MgCd3SeTeS2 (Amm2) by LDA (remark: doubtful) → one-third of the trace of the high-frequency dielectric tensor 6.908, static refractive index n(0) averaged over directions 2.628
In3Ga2As4Sb (R3m) by PET-OMAD-S (machine-learned potential) → mean atomic volume 27 Å^3/atom